Computed values

compound & symmetry & system & method & remark & structural relaxation energy of the q = +2 state from the atomic positions of the q = +1 state [eV] & Huang–Rhys factor on the q = +2 potential energy surface, starting from the q = +1 structure \\
\hline
indium gallium zinc oxide InGaZnO4 & P2/m & manganese atom occupying a gallium lattice site (Mn_Ga), ordered cations, spin moment of 2 μB in the +2 charge state and 3 μB in the +1 charge state & DFT (r2SCAN) & one charge would lose its carrier to a band; from an extrapolated curve; such values missed their lab check & 0.83 & 22 \\